Simulation summary

Formula  Symmetry  Case  Theory  Remark  Result
Ta  Im-3m, cubic  γ-line for a rigid shift of 1/2[1-11] on the (110) plane, under 2% compressive biaxial strain in the plane  PBEsol on r2SCAN geometries  not checked against measurements  unstable stacking fault energy γ_usf with relaxation only normal to the slip plane 744 mJ/m²
Mo  Im-3m, cubic  Zr_Mo at the 1/2⟨111⟩ edge dislocation, Burgers vector 1/2⟨111⟩, line along ⟨112⟩, glide plane (110), one defect per 7.7 Å of line  r2SCAN on PBEsol geometries  this method missed its lab check in other metals  defect–dislocation binding energy, positive for attraction 1.03 eV